compound	space group	system	functional	ρ_calc [g/cm3]	E_coh [eV/atom]	DOS at the Fermi level [per eV per atom]
Cs4Sn3Br12	P4/m, no. 83	treated as non-magnetic	r²SCAN+rVV10	4.44	3.02	0.206